Relaxed structures from a DFT study of these cases:
- the etch step H(g) → H (on its neighbour Si), with none of the surface's bonds parted (the first reaction of H• near the Si-Si back bond of (*Si)3SiCl) on Si(111), with one Cl on each top Si atom
- the etch step (*Si)3SiCl + H(g) → (*Si)2SiHCl + *Si• (H• breaking the Si-Si back bond) on Si(111), with one Cl on each top Si atom

They can include metastable forms and reference structures, such as a clean host or a free molecule. Learned potentials proposed many of the starting structures, and made any amorphous part.

A slab (Cl9H10Si54, net moment 1 μB), relaxed in r2SCAN+rVV10 with the first 27 atoms held:
73
Lattice="11.531 0 0 -5.7655 9.9861 0 0 0 25" pbc="T T F"
H 1.922 1.11 6
H 5.765 1.11 6
H 9.609 1.11 6
H 0 4.438 6
H 3.843 4.438 6
H 7.687 4.438 6
H -1.922 7.767 6
H 1.922 7.767 6
H 5.765 7.767 6
Si 1.922 1.11 7.495
Si 5.766 1.11 7.495
Si 9.609 1.11 7.495
Si 0 4.438 7.495
Si 3.844 4.438 7.495
Si 7.687 4.438 7.495
Si -1.922 7.767 7.495
Si 1.922 7.767 7.495
Si 5.766 7.767 7.495
Si 0 0 8.28
Si 3.844 0 8.28
Si 7.687 0 8.28
Si -1.922 3.329 8.28
Si 1.922 3.329 8.28
Si 5.766 3.329 8.28
Si -3.844 6.658 8.28
Si 0 6.658 8.28
Si 3.844 6.658 8.28
Si 3.845 0.009 10.633
Si 11.526 0.003 10.629
Si 1.92 3.327 10.634
Si 5.767 3.334 10.629
Si 9.609 3.323 10.629
Si -3.845 6.657 10.613
Si 0.008 6.653 10.633
Si 3.849 6.656 10.629
Si 1.919 9.985 10.628
Si 0 2.219 11.431
Si 3.847 2.232 11.429
Si 7.684 2.216 11.417
Si -1.928 5.548 11.393
Si 1.936 5.542 11.429
Si 5.769 5.549 11.422
Si -3.846 8.871 11.393
Si -0.002 8.874 11.417
Si 3.84 8.874 11.416
Si -1.984 5.539 13.734
Si -3.881 8.825 13.734
Si 0.008 2.224 13.792
Si 3.842 2.179 13.784
Si 7.679 2.202 13.772
Si 5.737 5.53 13.764
Si 1.891 5.565 13.783
Si -0.023 8.861 13.773
Si 3.827 8.878 13.772
Si 1.912 1.037 14.523
Si 9.61 1.11 14.547
Si 7.645 4.417 14.539
Si -0.065 4.466 14.522
Si -1.954 7.747 14.528
Si 5.728 7.738 14.54
Si 5.764 1.089 14.555
Si 1.907 7.774 14.555
Si 3.268 4.104 14.999
H 2.196 3.485 15.821
Cl 4.458 4.787 16.542
Cl 1.932 0.92 16.586
Cl 5.761 1.11 16.616
Cl 9.603 1.104 16.608
Cl 7.801 4.428 16.593
Cl -0.155 4.541 16.585
Cl -1.934 7.759 16.588
Cl 1.923 7.758 16.616
Cl 5.814 7.867 16.593
